scalar-relativistic LDA predicts that a two-atom system of uncharged Cl and Y in free space (lowest potential curve found, separated-atom asymptote set to zero) (remark: not checked against measurements) has an interaction energy at a separation of 1.8 Å of -1.341 eV, an interaction energy at a separation of 2 Å of -4.637 eV and an interaction energy at a separation of 2.2 Å of -5.821 eV.

scalar-relativistic CCSD(T) gives a two-atom system of uncharged B and Ga in free space (lowest potential curve found, separated-atom asymptote set to zero) (remark: not checked against measurements) an interaction energy at a separation of 1.4 Å of 3.892 eV, an interaction energy at a separation of 1.5 Å of 1.654 eV, an interaction energy at a separation of 1.6 Å of 0.195 eV and an interaction energy at a separation of 1.8 Å of -1.249 eV.